DFT results

Crystal; Space group; Theory; Bulk modulus [GPa]
SrCa3N4H2; P1; PBEsol; 51